Mg2Zn3S4Se in Cm, neutral Zn vacancy (next to 4 S), 30-atom cell, from the pure elements by optB88-vdW (remark: doubtful: it includes the strain energy of another functional's geometry) → defect formation energy 4.30 eV
Zr$_3$Sn, (001) film, around 10 angstroms thick, outermost tin swapped out for lead by HSE06 → calculated band gap 0.00 eV
V4Al3 in I4/mmm by PBEsol (remark: without LO-TO splitting) → top optical phonon 382 cm⁻¹
ordered Na$_{0.5}$Li$_{0.5}$BeAs in P$\bar{3}$m1, (11$\bar{2}$0)-oriented surface, 3.8-Å-thick slab by TPSS → electron affinity 2.30 eV
TaNb$_5$C$_6$ in R32, B$_\text{C}$ (site 3 of 3), 1-in-12 replacement by SevenNet-0 (machine-learned potential) → substitution energy 0.78 eV
Cu$_5$Al$_{11}$ in P4mm by LDA → density of states within about 0.4 eV of the Fermi level 0.331 states/eV per atom
VMo$_2$B$_2$ in P4/mbm, (101)-oriented surface, 5.5-Å-thick slab by PBEsol → calculated band gap 0.00 eV
ordered NbW$_{0.5}$Mo$_{0.5}$C$_2$ in P3m1 by HSE06 → density of states within about 0.2 eV of the Fermi level 0.345 states/eV per atom
Y$_2$Se$_2$Te in Immm, I$_\text{Te}$, 1-in-7 replacement by SevenNet-0+D3(BJ) (machine-learned potential) → substitution energy -0.63 eV
ordered CoNiGe$_{0.5}$Si$_{1.5}$ in Pm by BEEF-vdW → density of states within about 0.4 eV of the Fermi level 0.355 states/eV per atom
LaCN2F in Cmcm, (100) surface, 7.7 Å film by HSE06 → calculated smallest direct gap 4.564 eV
spinel ZnAl$_2$Se$_4$ by MACE-MPA-0+D3(BJ) (machine-learned potential) → bulk modulus 80 GPa [observed: ZnAl2Se4 (defect chalcopyrite, I-4): bulk modulus = 43.7 GPa (second-order Birch-Murnaghan fit, high-pressure X-ray diffraction)]
LaAgAl$_4$Ge$_2$ in R$\bar{3}$m, neutral V$_\text{Ge}$, supercell of 32 atoms by r2SCAN → density of states within about 0.4 eV of the Fermi level 0.259 states/eV per atom
Ga$_2$Al$_{10}$SiAs$_5$Sb$_6$ in Cm, close dopant pair by r2SCAN → shortest distance between the two Si atoms 3.984 Å
CdSnO$_3$ in Pnma by MS0 (remark: doubtful: it includes the strain energy of another functional's geometry) → energy of formation -1.54 eV per atom
Cu$_6$Pd$_2$Sn$_3$ in C2/m by LDA (remark: doubtful: it includes the strain energy of another functional's geometry) → energy of formation -0.07 eV per atom
beta-NaFeO2-type ZnGeN$_2$, vanadium on the germanium site, 1-in-8 replacement by r2SCAN → net spin moment of the cell 1 μB, largest spin moment on one atom 0.816 μB
Co2AlSi2 in P-3m1, Sb substituting for Al, 1 in 6 by SCAN+rVV10 (remark: doubtful: it includes the strain energy of another functional's geometry) → substitution energy 2.54 eV
RhTaO$_4$ in P2/c, Ir$_\text{Rh}$, 1-in-4 replacement by r²SCAN+rVV10 → calculated widest gap near the Fermi level 0.838 eV, calculated gap between filled and empty levels 0.838 eV
In$_2$Au$_2$Sn in P2$_1$/m by PET-OMAD-S (machine-learned potential) → shear modulus (Hill average) 16.21 GPa, Young's modulus (Hill average) 45.16 GPa, Poisson's ratio (Hill average) 0.393, longitudinal speed of sound in a polycrystal 2.985 km/s, transverse speed of sound in a polycrystal 1.252 km/s, elastic Debye temperature 146.5 K
Mg$_5$ZnO$_6$ in P4/mmm, Au$_\text{Zn}$, 1-in-4 replacement by r2SCAN (remark: doubtful: the cell may not be fully relaxed) → lattice constant a 2.994 Å, lattice constant c 12.81 Å
In$_6$Te$_2$Se$_3$S in P3m1, Pb$_\text{In}$ (site 6 of 6), 1-in-18 replacement by N12 → calculated widest gap near the Fermi level 0.205 eV, calculated gap between filled and empty levels 0.000 eV
ScRhCu$_2$ in P4/mmm, neutral V$_\text{Rh}$, supercell of 32 atoms by r2SCAN → mean outward shift of the defect site's first shell of neighbours 0.016 Å, largest shift of a host atom 0.064 Å
Ba$_2$CaReO$_6$ in I4/m, Ta$_\text{Re}$, 1-in-4 replacement by PBEsol → lattice constant a 5.880 Å, lattice constant c 8.394 Å, mean distance from the doped site to its 6 nearest neighbours 1.990 Å, change in volume per atom 1.022 %
YTaAl in P4/nmm, (100)-oriented surface, 4.1-Å-thick slab by optB86b-vdW → density of states within about 0.2 eV of the Fermi level 1.062 states/eV per atom
C$_3$Se$_2$Cl$_4$ in P2$_1$/m, neutral V$_\text{Cl}$ (site 3 of 3), 36 atoms per supercell, pure elements as reference by rVV10 → defect formation energy 2.74 eV
Bi$_4$As$_3$ in R$\bar{3}$m by HSE06 (remark: doubtful) → density of states within about 0.4 eV of the Fermi level 0.467 states/eV per atom
CdS in Pmmn, (010) surface, 6.4 Å film by SevenNet-0 (machine-learned potential) → surface energy 0.24 J/m²
ScPd$_2$Cu in I4/mmm by r2SCAN → density of states within about 0.2 eV of the Fermi level 0.302 states/eV per atom, mean Fermi velocity 6.832 10⁵ m/s
Zr$_3$PbO$_8$ in I$\bar{4}$2m, neutral V$_\text{Zr}$ (4-fold site), supercell of 24 atoms by LDA → net spin moment of the cell 3.999 μB, largest spin moment on one atom 0.590 μB
Ta in Im-3m, (001) surface, 8.2 Å film by r2SCAN → surface energy 2.68 J/m² [observed: Ta (bcc, Im-3m): mean surface energy = 2.8 J/m²]
Sc4C2SbP in Amm2 by PBEsol → density of states within about 0.4 eV of the Fermi level 0.274 states/eV per atom